| formula | symmetry | case | theory | E_surf [J m-2] |
|---|---|---|---|---|
| LaIr3 | R-3m | (01-15) surface | r²SCAN | 1.90 |